Computed values

At the r2SCAN+rVV10 level, NbTe5 (space group Cmcm, No. 63) shows a states at the Fermi level per eV per atom of its element (Nb 4d) of 0.82, a states at the Fermi level per eV per atom of its element (Te 5s) of 0.011 and a states at the Fermi level per eV per atom of its element (Te 5p) of 0.28.
At the r²SCAN level, Y4CuS2 (space group Cmcm, No. 63) shows an elastic constant (C44) of 36.0 GPa, an elastic constant (C55) of 41.3 GPa and an elastic constant (C66) of 61.1 GPa.
At the r²SCAN level, SrCa4Ga2 (space group P21/m, No. 11) shows a magnetisation of 0.007 T and a spin polarisation at Fermi level of 20 %.
According to r²SCAN, BaMgCu (space group P-62m, No. 189) has a width of hyperbolic range of 0.00 eV and a mean interband ε2 from 800 to 2500 nm of 36.
At the r2SCAN+rVV10 level, K3AsSe4 (space group Pnma, No. 62) shows a mean Bader charge (K) of 0.82 e, a mean Bader charge (As) of 0.65 e and a mean Bader charge (Se) of -0.78 e.
At the r2SCAN+rVV10 level, C10H12N2O8S2 (space group P-1, No. 2) shows an energy above hull of 291 meV/atom, a cohesive energy of 4.66 eV/atom and a density of 1.72 g/cm³.
At the r²SCAN level, SrRhZnSi2 (space group I-4m2, No. 119) shows an elastic constant (C11) of 164 GPa, an elastic constant (C12) of 60.4 GPa, an elastic constant (C13) of 70.6 GPa, an elastic constant (C33) of 143 GPa, an elastic constant (C44) of 67.8 GPa and an elastic constant (C66) of 41.2 GPa.
At the HSE06 level, AgBSe2 (space group Cm, No. 8) shows a calculated least direct gap of 1.87 eV and a calculated band gap with spin-orbit coupling of 1.87 eV.
At the r²SCAN level, Zr4ZnGaN2 (space group P-6m2, No. 187) shows an absorption of a small sphere in water (400 to 700 nm) of 16 μm²/μm³ and an absorption of a small sphere in water (700 to 1350 nm) of 4.8 μm²/μm³.
According to r²SCAN, KAg2HfF8 (space group P-1, No. 2) has a hole mass (at 5° from [1−11]) of 17 m_e and a hole mass (at 22° from [011]) of 33 m_e.
At the HSE06 level, double perovskite Mn2CrSbO6 shows a calculated band gap of 3.54 eV.
At the r²SCAN level, V4Cr3Ru (space group Pmmm, No. 47) shows a site moments (Ru) of 0.38 μB.
At the r²SCAN level, Zn2GeSe4 (space group I-4, No. 82) shows an energy above hull of 16 meV/atom, a cohesive energy of 3.03 eV/atom and a density of 5.15 g/cm³.
According to r²SCAN, NdRu4Sb12 (space group Im-3) has a unscreened plasma energy of free electrons of 1.76 eV, a lowest plasmon of 16.26 eV, a sunlight absorbed by an opaque piece of 50 %, a daylight through a 10 nm film of 19 % and a mean interband ε2 from 800 to 2500 nm of 12.
According to r2SCAN+U, Co2O(PO4) (space group I41/amd, No. 141) has a mean Bader charge (Co) of 1.58 e, a mean Bader charge (P) of 3.90 e and a mean Bader charge (O) of -1.41 e.
At the r2SCAN+rVV10 level, AgAuO2 (space group C2/m, No. 12) shows an electron density of states mass of 3.2 m_e, an effective density of conduction states at 300 K of 1.5e+20 per cm³, a distance to the next conduction band of 0.79 eV, a hole mass of 1.0 m_e, a hole density of states mass of 1.8 m_e and an effective density of valence states at 300 K of 6.2e+19 per cm³.
At the r2SCAN+U level, Cs2USBr5 (space group I4mm, No. 107) shows a distance to the next valence band of its spin of 0.00 eV.
At the r²SCAN level, V2C (space group P-3m1, No. 164) shows a states at the Fermi level per eV per atom of its element (V 3d) of 0.51 and a states at the Fermi level per eV per atom of its element (C 2p) of 0.014.
At the r2SCAN+rVV10 level, CdZnAsBr (space group R3m, No. 160) shows a nearest neighbours (Zn–As) of 2.40 Å, a nearest neighbours (Cd–As) of 2.53 Å and a nearest neighbours (Cd–Br) of 2.80 Å.
According to r2SCAN shifted to the HSE06 gap, Cs2MgH4 (space group Pnma, No. 62) has a refractive index at 589 nm (along a) of 1.72, a refractive index at 589 nm (along b) of 1.71 and a refractive index at 589 nm (along c) of 1.71.
At the r²SCAN level, Ba2AgSn (space group P21/m, No. 11) shows a mean Bader charge (Ba) of 1.18 e, a mean Bader charge (Ag) of -0.95 e and a mean Bader charge (Sn) of -1.41 e.
According to HSE06, LiMnF4·H2O (space group Pnma, No. 62) has a sizes of the largest moments within atomic spheres (Mn) of 3.29 μB.
At the r²SCAN level, Nb5VW2 (space group I4/mmm, No. 139) shows a net moment of 0.00 μB/atom.
At the r2SCAN+rVV10 level, C14H16N2O8Zn (space group P-1, No. 2) shows a hole density of states mass of 3.8 m_e, an effective density of valence states at 300 K of 1.9e+20 per cm³ and a distance to the next valence band of 0.35 eV.
At the r²SCAN level, Y3CoAg (space group P-1, No. 2) shows a net moment of 0.00 μB/atom.
At the r²SCAN level, YRhPt (space group Imma, No. 74) shows a shear modulus of 71.3 GPa, a Young's modulus of 188 GPa, a Poisson ratio of 0.32, a density of 11.8 g/cm³, a hydrostatic bulk modulus of 174 GPa and a universal anisotropy index of 0.30.
At the r2SCAN+rVV10 level, Rb2Pr2USe6 (space group C2/m, No. 12) shows an energy of formation of -1.87 eV/atom.
According to r²SCAN, La3Pt4 (space group R-3, No. 148) has a permittivity at 633 nm (ε1) of 3.3 and a permittivity at 633 nm (ε2) of 22.
At the r²SCAN level, Y2NiAs (space group Amm2) shows an absorption of a small sphere in water (400 to 700 nm) of 18 μm²/μm³ and an absorption of a small sphere in water (700 to 1350 nm) of 6.1 μm²/μm³.
At the r²SCAN level, CaMgNi2In4 (space group Amm2, No. 38) shows a calculated band gap of 0.00 eV.
At the r2SCAN + spin-orbit coupling level, orthorhombic Bi2SiO5 (space group Cmc21, No. 36) shows a valence spin splitting of 1 meV, a valence spin splitting coefficient α of 0.06 eV Å, a conduction spin splitting of 72 meV and a conduction spin splitting coefficient α of 0.32 eV Å.
At the r²SCAN level, BiPt2O4 (space group I41/a, No. 88) shows a nearest neighbours (Pt–O) of 2.01 Å and a nearest neighbours (Bi–O) of 2.40 Å.